a-In-Ga-O (cation ratio In:Ga = 1:1), O atom (bonded to 2 In and 1 Ga; 3.05 Å from the defect) at an O vacancy (charge 0; the missing O was bonded to 1 In and 2 Ga; nearest metals Ga at 1.4 Å, In at 1.9 Å, Ga at 2.2 Å, In at 3.6 Å and Ga at 3.7 Å) by r2SCAN meta-GGA (remark: not checked against measurements; a learned potential made the glass; with the core hole its sign may differ) -> O 1s binding energy shift in the initial-state approximation, relative to the O mean in the pristine film 0.18 eV, O 1s BE shift (initial state only, same atom, defective minus pristine) 0.12 eV
amorphous In-Zn oxide (In:Zn = 5:1), O atom (bonded to 4 In; 3.05 Å from the defect) at an O vacancy (charge 0; the missing O was bonded to 2 In and 1 Zn; nearest metals In at 1.2 Å, In at 2.1 Å, Zn at 2.2 Å, Zn at 3.1 Å and In at 3.4 Å) by r2SCAN meta-GGA (remark: not checked against measurements; a learned potential made the glass; with the core hole its sign may differ) -> O 1s binding energy shift in the initial-state approximation, relative to the O mean in the pristine film 0.26 eV, O 1s BE shift (initial state only, same atom, defective minus pristine) 0.10 eV